Calculated properties

## lautite (CuAsS) (Pnma)
PBEsol results
N(E) within ~0.4 eV of EF: 0.111 states/eV per atom

## palladium diselenide (Pa-3), ε_biax = +4.5% in the (001) plane
PBE+rVV10L results
N(E) within ~0.4 eV of EF: 0.552 states/eV per atom

## Mo3ReS8 (Imm2), ε_biax = +2% in the (010) plane
GFN1-xTB (tight binding) results
N(E) within ~0.4 eV of EF: 0.239 states/eV per atom

## CoNi3Si8 (C2/m), +2% uniaxial strain along [010]
PBE results
N(E) within ~0.4 eV of EF: 0.224 states/eV per atom
strain energy: 2.960 meV/atom
uniaxial normal stress (compression negative): 3.603 GPa

## Pd (Fm-3m)
WC results
remark: doubtful
N(E) within ~0.4 eV of EF: 1.617 states/eV per atom

## ZrTa3Si2 (Pmc21), +3% biaxial strain in the (001) plane
optB88-vdW results
N(E) within ~0.4 eV of EF: 0.619 states/eV per atom

## Zr3AlC2 MAX phase (P63/mmc)
PBEsol results
N(E) within ~0.4 eV of EF: 0.307 states/eV per atom

## CdSn5O6 (P4mm)
PBEsol+D3(BJ) results
N(E) within ~0.4 eV of EF: 0.159 states/eV per atom

## NbWS4 (P-3m1), ε_biax = -2.25% in the (0001) plane
LDA results
N(E) within ~0.4 eV of EF: 0.350 states/eV per atom

## Ta5N6 (P63/mcm), -0.8% uniaxial strain along [11-20]
PBE results
remark: doubtful
N(E) within ~0.4 eV of EF: 0.278 states/eV per atom

## Cr3P (I-42m)
PW91 results
N(E) within ~0.4 eV of EF: 1.036 states/eV per atom

## SnMoSe4 (Pmma), external pressure of 2 GPa
optB86b-vdW results
remark: doubtful
N(E) within ~0.4 eV of EF: 0.411 states/eV per atom

## ZrMo3S8 (Pmm2), +2.4% biaxial strain in the (010) plane, other dimensions held
rev-vdW-DF2 results
remark: doubtful: the average over energy may be far from the value at the Fermi level itself, and can even change the other way
N(E) within ~0.4 eV of EF: 0.313 states/eV per atom

## Hf2TiN3 (P2/m)
LDA results
N(E) within ~0.4 eV of EF: 0.364 states/eV per atom

## ordered W0.5Mo1.5N (C2/m), ε_biax = -1% in the (010) plane
LDA results
N(E) within ~0.4 eV of EF: 0.560 states/eV per atom
strain energy: 4.923 meV/atom
avg. in-plane stress (+ = tension): -6.583 GPa

## V6As5P (P-62m), external pressure of 6 GPa
PBE results
N(E) within ~0.4 eV of EF: 0.638 states/eV per atom

## ZrAl3-type MnPd3, FM state
PW91 results
remark: doubtful
N(E) within ~0.4 eV of EF: 0.826 states/eV per atom
spin polarization P close to the Fermi level: 0.46 %

## MnFe2Co2Ni7 (Pmmm)
PBE results
N(E) within ~0.4 eV of EF: 0.877 states/eV per atom
spin polarization P close to the Fermi level: -36.40 %
maximum site-projected spin moment: 3.199 μ_B

## TiTaWCo9 (P3m1), uniaxial strain ∥ [0001]: +2.4%
revTPSS results
N(E) within ~0.4 eV of EF: 0.954 states/eV per atom

## In3Na5O4 (Pmm2), uniaxial strain ∥ [010]: -1%
r2SCAN results
N(E) within ~0.4 eV of EF: 0.113 states/eV per atom

## AuAg12In3 (Pmmm), uniaxial strain ∥ [010]: +0.8%
PBEsol results
N(E) within ~0.4 eV of EF: 0.288 states/eV per atom
strain energy: 0.318 meV/atom
uniaxial normal stress (compression negative): 0.693 GPa

## Fe5CdO8 (F-43m)
LAK results
N(E) within ~0.4 eV of EF: 0.330 states/eV per atom
spin polarization P close to the Fermi level: -45.21 %
maximum site-projected spin moment: 4.016 μ_B

## MgCdIn4Te8 (F-43m)
PBE results
N(E) within ~0.4 eV of EF: 0.118 states/eV per atom

## Ta2WMoSe8 (P3m1)
vdW-DF-cx results
N(E) within ~0.4 eV of EF: 0.353 states/eV per atom